First-principles data

Within DFT-r2SCAN, a Zn atom (bonded to 4 O; 2.38 Å from the defect) at interstitial H (charge +1; as a hydroxyl; nearest metals Ga at 2.4 Å, Zn at 2.4 Å, Zn at 2.6 Å, Zn at 2.9 Å and Zn at 3.2 Å) in non-crystalline InGaZnO4 formed by cooling at 270 kelvin per picosecond (remark: such values missed their lab check; a learned potential made the glass) is found to have a ⁶⁷Zn quadrupolar coupling constant C_Q of -20.4 MHz and an EFG asymmetry parameter η of 0.55.